- HfN (space group Fm-3m): r2SCAN meta-GGA mean net Bader charge per Hf atom 2.02 e, mean net Bader charge per N atom -2.02 e
- non-crystalline In–Ga–Zn oxide with [In]:[Ga]:[Zn] = 5:1:6, Zn atom (bonded to 4 O; 3.05 Å from the defect) at interstitial H (charge +1; as a hydroxyl; nearest metals Zn at 2.5 Å, In at 2.5 Å, Ga at 2.6 Å, Zn at 2.7 Å and Zn at 3.0 Å): r2SCAN meta-GGA (remark: such values missed their lab check; a learned potential made the glass; includes a lasting rearrangement of the glass) ⁶⁷Zn C_Q 14.6 MHz, η (EFG) 0.80